Computed values

Task: estimate the DFT-r2SCAN result for polar orthorhombic (Pca21) ZrO2 with Pb on 9.38% of the cation sites and compensating vacancies on 4.69% of the O sites (fully relaxed, one Zr29Pb3O61 SQS, uniform shift-across (SA) switching path through Pbcm, O passing through the cation planes) (remark: the same calculation in r2SCAN+rVV10 missed its lab check; real films switch at far lower fields).
Answer: intrinsic coercive field from the path's steepest slope (forward) 13.7 MV/cm and intrinsic coercive field from the path's steepest slope (backward) 14.4 MV/cm

Task: estimate the rev-vdW-DF2 result for an ordered monolayer of the carboxylic acid C12H25NO2 (R-COOH → RCOO* + ½ H2, R = 11-aminoundecyl) on clean copper (111) surface (remark: not checked against measurements; a small difference, which magnifies errors).
Answer: reaction energy per added molecule (on going from 3.64 to 4.55 per nm², negative if favourable) -1.8 eV and reaction energy per added molecule (on going from 4.55 to 5.21 per nm², negative if favourable) -0.9 eV